Calculated properties

## orthorhombic nickel monosilicide (Pnma, No. 62), off-center substitutional F on the Si site, MnP type structure, 96-site supercell
r2SCAN results
intermediate eigenvalue of the elastic dipole tensor: -0.1 eV
largest principal component of the elastic dipole tensor P: 6.9 eV

## Ru (P63/mmc), Cl off-centre on a vacant Ru site, 96-site supercell
r2SCAN results
intermediate eigenvalue of the elastic dipole tensor: 8.0 eV
largest principal component of the elastic dipole tensor P: 11.4 eV